We ran LC-ωPBE-D3(BJ)/SMD//B3LYP-D4 on H3PO4 attack on a Ga(OH)2(H2O)-AsH2 cluster representing GaAs with Ga–As bond rupture in aqueous medium (2 extra explicit H2O, [etchant] = 1 M, incoming ligand coordinates to the metal first) (remark: this method missed its lab check; the change with temperature is unreliable; the metal has fewer neighbors than in many solids, so may react far more easily than its film; the metal may hold too few waters; ωB97M-V's barriers on metals are below measured ones) and found that its log10 of the Eyring rate per bond in s⁻¹ (80 °C, 1 mol/L of etchant) is 5.4 and its log10 of the Eyring rate per bond in s⁻¹ (160 °C, 1 mol/L of etchant) is 6.9.
When Ge–Cl bond cleavage in Ge(OH)3-Cl by HF in aqueous solution (with 3 extra explicit water molecules and 1 M etchant, via an associative route) is calculated with r²SCAN-D4/SMD//B3LYP-D4 (remark: this method missed its lab check; the change with temperature is unreliable), the log10 of the Eyring rate per bond in s⁻¹ (80 °C, 1 mol/L of etchant) is 7.5.
We ran PBE0-D3(BJ)/SMD//B3LYP-D4 on the aqueous cleavage of the Ge-O bond of Ge(OH)3-OSi(OH)3 (a cluster model of SiGe's oxide) by F⁻ (3 further explicit waters, etchant at 1 mol/L, associative path) (remark: this method missed its lab check; the change with temperature is unreliable) and found that its log10 of the Eyring rate per bond in s⁻¹ (80 °C, 1 mol/L of etchant) is 4.1.
We ran r²SCAN-D4/SMD//B3LYP-D4 on the aqueous cleavage of the Si-O bond of Si(CH3)3-OSi(OH)3 (a cluster model of a silylated oxide or low-k film) by HF with H3PO4 (3 further explicit waters, etchant at 1 mol/L, its parts already together, direct path with no adduct) (remark: this method missed its lab check; the change with temperature is unreliable) and found that its log10 of the Eyring rate per bond in s⁻¹ (80 °C, 1 mol/L of preassociated etchant) is -1.8 and its log10 of the Eyring rate per bond in s⁻¹ (160 °C, 1 mol/L of preassociated etchant) is -1.0.